{"compound": "ordered Sn0.2Ge0.2Si0.6", "space_group": "R3m, no. 160", "system": "+1% equibiaxial strain in (0001)", "method": "PBEsol", "lattice parameter along the a axis [Å]": 4.068, "c [Å]": 49.26, "density [g/cc]": 3.889, "⟨dNN⟩ [Å]": 2.419, "shortest Sn nearest-neighbour distance [Å]": 2.537, "maximum distance from Sn to its first-shell neighbors [Å]": 2.642}
{"compound": "SnGeSe2", "space_group": "Pmn21", "system": "+0.8% biaxial strain in the (010) plane", "method": "rev-vdW-DF2", "lattice parameter along the a axis [Å]": 4.065, "b [Å]": 11.24, "c [Å]": 4.488, "density [g/cc]": 5.659, "⟨dNN⟩ [Å]": 2.686, "shortest Ge nearest-neighbour distance [Å]": 2.584}
{"compound": "fluorite-type CoSi2", "space_group": "Fm-3m, no. 225", "system": "uniaxially strained by -1% along [111]", "method": "PBEsol", "lattice parameter along the a axis [Å]": 5.305, "density [g/cc]": 5.122, "⟨dNN⟩ [Å]": 2.288, "shortest Si nearest-neighbour distance [Å]": 2.288, "maximum distance from Si to its first-shell neighbors [Å]": 2.300, "avg. transverse strain εT [%]": 0.271, "experiment": "unstrained CoSi2 (cubic, Fm-3m): a = 5.364 Å, density 4.95 g/cm³"}
{"compound": "ScYAl2O6", "space_group": "P-3m1, no. 164", "system": "pressurized to 5 GPa", "method": "PBE", "lattice parameter along the a axis [Å]": 3.329, "c [Å]": 11.48, "density [g/cc]": 4.275, "⟨dNN⟩ [Å]": 1.923, "shortest O nearest-neighbour distance [Å]": 1.834, "maximum distance from O to its first-shell neighbors [Å]": 1.922}